Q: What does HSE06+D3 give for C2Cl4N3P [#63] (ε_[001] = -2%, uniaxial) (remark: doubtful)?
A: The mean electron mass is 4.02 m_e.

Q: What does PBEsol give for NiAgF4 [Cmmm] (remark: without LO-TO splitting)?
A: The top optical phonon is 551 cm-1.